Calculated properties

According to transition-state theory on PBEsol with r²SCAN+rVV10's prefactor, an isolated Co adatom on a pseudomorphic Ag monolayer on Ru(0001) (remark: not checked against measurements; the added element's arrangement is assumed; only a scale, as the barrier is under 3 kT) has a rate constant k_hop(25 °C) per path, easiest direction of 1.3e+11 s⁻¹, a rate constant k_hop(100 °C) per path, easiest direction of 2.3e+11 s⁻¹, a rate constant k_hop(250 °C) per path, easiest direction of 4.3e+11 s⁻¹ and a rate constant k_hop(400 °C) per path, easiest direction of 6e+11 s⁻¹. According to transition-state theory on PBEsol with r²SCAN+rVV10's prefactor, a single Mo adatom on Ni-substituted Cu(111) (Ni in 1/4 of the top layer) (remark: not checked against measurements; the added element's arrangement is assumed) has a rate constant k_hop(25 °C) per path, easiest direction of 1000 s⁻¹, a rate constant k_hop(100 °C) per path, easiest direction of 69000 s⁻¹, a rate constant k_hop(250 °C) per path, easiest direction of 8.4e+06 s⁻¹ and a rate constant k_hop(400 °C) per path, easiest direction of 1.2e+08 s⁻¹.